Tl2SiSe3 in P-1 (-2.4% biaxial strain in the (001) plane) was studied in DFT (r2SCAN), where its energy relative to the unstrained structure equals 3.460 meV atom⁻¹ and its mean biaxial stress (tension positive) equals -0.804 GPa.
tau-MnAl in P4/mmm (-1.6% biaxial strain in the (110) plane) was studied in r2SCAN+SOC, where its D(E) averaged from about 0.2 eV below to about 0.2 eV above EF equals 0.500 states/eV per atom, its largest local magnetic moment (spin contribution) equals 2.782 μB and its largest magnitude of the atomic orbital moment μL equals 0.014 μB. Measurements on unstrained MnAl (τ, P4/mmm) find an ordered moment of 1.94 μB (for Mn).
Within DFT-PBEsol, ordered Ga0.75Al0.25As0.5Sb0.5 in P3m1, No. 156 (remark: without LO-TO splitting) is found to have an ω_max(Γ) of 345 cm^-1.
Within r2SCAN+D3(BJ), AuNO2F6 in P2/m, No. 10 (P = 1 GPa) is found to have an a of 4.688 angstrom, a cell length b of 5.482 angstrom, a c-axis lattice parameter of 4.809 angstrom, a ρ_calc of 4.801 g/cm^3, a mean nearest-neighbour distance of 1.669 angstrom and a minimum first-shell coordination distance d_min of Au of 1.905 angstrom.
Within hybrid DFT (HSE06), SrPb4SeS4 in Imm2, No. 44 (remark: doubtful) is found to have a CBM effective mass of 0.38 mₑ.
Within HISS, GeSn2Si in Cm (remark: doubtful) is found to have a calculated band gap of 0.37 eV.
I-Cu2WS4 was studied in rVV10, where its minimum optical phonon frequency ω_min at the Γ point (imaginary modes negative) equals 88.51 cm^-1.
Within MACE-MPA-0 (machine-learned potential), La2ZnPtO6 in R-3 is found to have a formation energy of -2.34 eV per atom.
ordered ZnSe0.5S0.25Te0.25 in Cm, No. 8 was studied in DFT (r2SCAN), where its ρ_calc equals 5.152 g/cm^3, its mean nearest-neighbour distance equals 2.426 angstrom, its a equals 14.98 angstrom, its cell length b equals 4.037 angstrom, its c-axis lattice parameter equals 6.975 angstrom and its ∠(a, c) of the conventional cell equals 117.7 degrees.
Within DFT (r2SCAN), ordered Ga0.2Al0.8P in I-4, No. 82 (remark: without LO-TO splitting) is found to have an ω_max(Γ) of 443 cm^-1.
Within MACE-MPA-0 (machine-learned potential), L21 MnFe2Si (strained +2.4% in shear between [110] and [001]) (remark: without LO-TO splitting) is found to have an ω_max(Γ) of 315 cm^-1.
Within mBEEF, BaCdSn2Te4 in P2/m, No. 10 is found to have an atomic volume of 34.4 Å³/atom.
Within DFT-PBEsol, Sr2Pd2Au2Si3Ge in C2 is found to have a longitudinal sound velocity vl (polycrystalline) of 4.363 km/s, a vt (polycrystal) of 2.295 km/s and a Debye temperature from elastic constants of 286.2 K.
Within r2SCAN+SOC, Ta2CoRu5 in I4/mmm, No. 139 (P = 6 GPa) is found to have a D(E) averaged from about 0.2 eV below to about 0.2 eV above EF of 1.021 states/eV per atom.
Within HSE06+BSE, Ta2SbAsO10 in P-4, No. 81 is found to have a refractive index at 589 nm including excitonic effects of 2.116.
MgTl2SiTe4 in I-42m (-1.5% uniaxial strain along [100]) was studied in AM05, where its energy relative to the unstrained structure equals 0.550 meV atom⁻¹ and its axial stress under uniaxial loading (tensile positive) equals -0.371 GPa.
Within DFT (LDA), ordered TiS0.75Se0.75Te0.5 in P3m1, No. 156 (remark: doubtful: it includes the strain energy of another functional's geometry) is found to have a formation energy of -1.12 eV per atom.
In2AlP2As in I-4m2, No. 119 (P = 3 GPa) was studied in DFT-PBEsol (remark: without LO-TO splitting), where its ω_max(Γ) equals 422 cm^-1.
Within evGW@r2SCAN, LaAlCl6 in Fm-3m is found to have a calculated band gap of 7.93 eV.
Cu2ZnI4 in I-42m, No. 121 was studied in MS2, where its CBM effective mass equals 0.25 mₑ.
Within DFT (LDA), ordered Na0.5Cs0.5SrCl3 in R3, No. 146 is found to have a calculated Eg^dir of 4.738 eV.
Within rVV10, Hf2SnS2Se4 in P3m1, No. 156 (biaxially strained by -3% in the (0001) plane) is found to have an atomic volume of 24.1 Å³/atom.
Within SevenNet-0 (machine-learned potential), KAlO3 in P4mm (remark: doubtful: the cell is unstable against strain in DFT) is found to have a G_Hill of 13.96 GPa, a Hill-averaged Young's modulus of 38.67 GPa, a c11 of 113.6 GPa, a c12 of 80.88 GPa, a c13 of 29.71 GPa and a c33 of 57.86 GPa.
MgZnGa in P63/mmc, No. 194 was studied in MS2, where its D(E) averaged from about 0.2 eV below to about 0.2 eV above EF equals 0.311 states/eV per atom.
Within AK13, ordered Cd0.8Zn0.2S0.8Se0.2 in R3m, No. 160 is found to have a hole conductivity effective mass (directional harmonic mean) of 0.537 mₑ.
Within r2SCAN+SOC, SrMgAl in P4/nmm, No. 129 is found to have a D(E) averaged from about 0.2 eV below to about 0.2 eV above EF of 0.618 states/eV per atom.
Within DFT (r2SCAN), SnPbScI7 in Cm, No. 8 is found to have a calculated Eg^dir of 1.978 eV.
Within r2SCANh, CuInAl4O8 in F-43m, No. 216 is found to have an atomic volume of 9.8 Å³/atom.
Sr2Zn2BiSbF2 in P4mm, No. 99 was studied in DFT-PBEsol, where its atomic volume equals 21.7 Å³/atom.
Within DFT-PBEsol, AgAlTe2 in Pmn21, No. 31 (biaxially strained by -0.8% in the (100) plane) is found to have a minimum optical phonon frequency ω_min at the Γ point (imaginary modes negative) of 21.23 cm^-1.
BeCdSeTe in Cc, No. 9 was studied in DFT (LDA) (remark: doubtful: it includes the strain energy of another functional's geometry), where its enthalpy of mixing ΔH_mix from the I-42d end members Be2SeTe and Cd2SeTe equals 16.67 meV atom⁻¹.
Within PET-OMAD-S+D3(BJ) (machine-learned potential), C3S2 in Cmce, No. 64 (P = 2 GPa) (remark: doubtful: it relaxed to a cell whose proportions differ from the given one's by over 8%; without LO-TO splitting) is found to have an ω_max(Γ) of 2170 cm^-1.